Computed values

Task: estimate the DFT-PBE result for Ca<sub>2</sub>Ge (P6<sub>3</sub>/mmc, No. 194).
Answer: formation energy -0.63 eV per atom

Q: What does DFT (LDA) give for InCrO<sub>3</sub> (Pna2<sub>1</sub>, No. 33) (remark: doubtful: it includes the strain energy of another functional's geometry)?
A: The formation energy is -1.96 eV per atom.

Q: What does DFT-PBEsol give for Pb<sub>2</sub>CoZnO<sub>4</sub> (P4/mmm, No. 123)?
A: The crystallographic density D<sub>x</sub> is 8.515 g/cm3, the avg. NN distance r<sub>NN</sub> is 2.032 Å, the unit cell dimension a is 3.852 Å, the c is 7.923 Å and the mean Zn-site bond distance (CN = 2) is 1.786 Å.

Q: What does WC give for Cs<sub>2</sub>RbBiH<sub>6</sub> (Fm-3m, No. 225)?
A: The average electron effective mass is 0.35 m0.

Task: estimate the rev-vdW-DF2 result for NbMoO<sub>5</sub> (Amm2, No. 38) (at p = 8 GPa).
Answer: electronic density of states near the Fermi level (within about 0.2 eV) 0.295 states/eV per atom, spin polarisation near the Fermi level 8.89 % and maximum local spin moment 0.452 μ_B

Task: estimate the LAK result for Ti6CN5 (P2/m) (+3% uniaxial strain along [010], other dimensions held) (remark: doubtful: the average over energy may be far from the value at the Fermi level itself, and can even change the other way).
Answer: electronic density of states near the Fermi level (within about 0.4 eV) 0.396 states/eV per atom

Q: What does DFT-PBE give for Zr<sub>6</sub>TiGeO<sub>16</sub> (C2, No. 5)?
A: The unit cell dimension a is 11.73 Å, the b-axis lattice constant is 5.061 Å, the c is 10.12 Å, the crystallographic density D<sub>x</sub> is 5.664 g/cm3, the avg. NN distance r<sub>NN</sub> is 1.973 Å and the conventional unit-cell parameter β is 115.7 deg.

Q: What does PET-OMAD-S (machine-learned potential) give for Cs<sub>4</sub>HgCdTe<sub>2</sub> (R-3m, No. 166)?
A: The incompressibility is 13 GPa.